First-principles data

compound  symmetry  method  result
La4CoPd  C2/c  DFT (r2SCAN)  average Bader volume of La 30.3 Å3; average Bader volume of Co 26.6 Å3; average Bader volume of Pd 33.9 Å3
Au2ZrAl  Fm-3m  DFT (r2SCAN)  average Bader volume of Au 24.3 Å3; average Bader volume of Zr 13.2 Å3; average Bader volume of Al 10.3 Å3
tetragonal SnNi9Mn2  P4/mmm  DFT (r2SCAN)  average Bader volume of Mn 10.2 Å3; average Bader volume of Ni 11.7 Å3; average Bader volume of Sn 14.6 Å3
CuAu3Ga  P-1  DFT (r2SCAN)  average Bader volume of Cu 11.3 Å3; average Bader volume of Au 18.7 Å3; average Bader volume of Ga 11.9 Å3
orthorhombic TaZr3C4  Cmmm  DFT (r2SCAN)  average Bader volume of Zr 11.3 Å3; average Bader volume of Ta 11.4 Å3; average Bader volume of C 13.7 Å3
triclinic C16H14O7  P-1  r2SCAN+rVV10  average Bader volume of C 8.9 Å3; average Bader volume of H 6.1 Å3; average Bader volume of O 15.8 Å3
Ca6Ag5Bi  Immm  DFT (r2SCAN)  average Bader volume of Ca 15.2 Å3; average Bader volume of Ag 35.1 Å3; average Bader volume of Bi 44.9 Å3
monoclinic WSn3O6  C2/c  r2SCAN+rVV10  average Bader volume of Sn 24.0 Å3; average Bader volume of W 9.1 Å3; average Bader volume of O 13.6 Å3
orthorhombic AlScY  Cmcm  DFT (r2SCAN)  average Bader volume of Y 18.8 Å3; average Bader volume of Sc 17.4 Å3; average Bader volume of Al 33.7 Å3
monoclinic C16H20Cl2N4O4  C2  r2SCAN+rVV10  average Bader volume of C 9.4 Å3; average Bader volume of H 4.3 Å3; average Bader volume of O 16.6 Å3; average Bader volume of N 14.1 Å3; average Bader volume of Cl 34.2 Å3
cubic AgCeFr2I6  Fm-3m  r2SCAN+U  average Bader volume of Fr 49.8 Å3; average Bader volume of Ag 20.8 Å3; average Bader volume of Ce 22.1 Å3; average Bader volume of I 53.4 Å3
tetragonal Cr5VGe2  P-4m2  DFT (r2SCAN)  average Bader volume of V 9.9 Å3; average Bader volume of Cr 11.0 Å3; average Bader volume of Ge 15.4 Å3
hexagonal Sc (scandium)  P6_3/mmc  DFT (r2SCAN)  average Bader volume of Sc 24.6 Å3
PdAuZn  Cm  DFT (r2SCAN)  average Bader volume of Pd 16.3 Å3; average Bader volume of Au 18.2 Å3; average Bader volume of Zn 11.4 Å3
cubic AuCuPdSc  F-43m  DFT (r2SCAN)  average Bader volume of Sc 9.9 Å3; average Bader volume of Pd 19.3 Å3; average Bader volume of Cu 13.0 Å3; average Bader volume of Au 22.0 Å3
orthorhombic CaHfP2O8  Pnma  DFT (r2SCAN)  average Bader volume of Ca 12.4 Å3; average Bader volume of Hf 9.8 Å3; average Bader volume of P 2.7 Å3; average Bader volume of O 15.5 Å3